DFT results

| compound | theory | d_min(C–Cu), adsorbate C to surface Cu [Å] | longest intra-adsorbate C-C bond length [Å] |
|---|---|---|---|
| CHCHCHCHCC adsorbed on Cu(111) | rev-vdW-DF2 | 2.00 | 1.43 |